Simulation summary

We ran r2SCAN meta-GGA on Ba<sub>2</sub>Lu<sub>2</sub>O<sub>5</sub> in P4/mmm and found that its hole effective mass (harmonic mean over directions) is 1.604 mₑ.

We ran DFT-LDA on KLi2F3 in Immm and found that its hole effective mass (harmonic mean over directions) is 2.165 mₑ.

When ordered Mg<sub>0.75</sub>Hg<sub>0.25</sub>Se in P-43m is calculated with r2SCAN meta-GGA, the hole effective mass (harmonic mean over directions) is 0.427 mₑ, the shear modulus (VRH average) is 16.66 GPa, the Young's modulus (Voigt–Reuss–Hill average) is 45.00 GPa, the C<sub>11</sub> is 62.65 GPa and the C<sub>12</sub> is 43.82 GPa.

When ordered AuGaSe<sub>0.5</sub>S<sub>1.5</sub> in Cm is calculated with DFT (PBEsol), the hole effective mass (harmonic mean over directions) is 0.548 mₑ, the shear modulus (VRH average) is 10.47 GPa, the Young's modulus (Voigt–Reuss–Hill average) is 28.37 GPa, the highest Gamma-point phonon wavenumber of the calculated cell is 366.9 1/cm, the mixing enthalpy with respect to I-42m AuGaSe<sub>2</sub> and I-42m AuGaS<sub>2</sub> is 1.117 meV/atom and the ν<sub>H</sub> is 0.355.

We ran r²SCAN+D3(BJ) on MgSiO<sub>3</sub> in Pmma and found that its hole effective mass (harmonic mean over directions) is 1.980 mₑ and its ΔE relative to Cmcm is -102.4 meV/atom.

When PbCdSe<sub>2</sub> in Pmc2<sub>1</sub> is calculated with r2SCAN meta-GGA, the hole effective mass (harmonic mean over directions) is 0.608 mₑ.

When BaHfBi<sub>2</sub>O<sub>8</sub> in C2/m is calculated with HLE17 (remark: doubtful), the hole effective mass (harmonic mean over directions) is 2.986 mₑ.

We ran rev-vdW-DF2 on KNaYScSe<sub>4</sub> in P2/m and found that its hole effective mass (harmonic mean over directions) is 0.397 mₑ.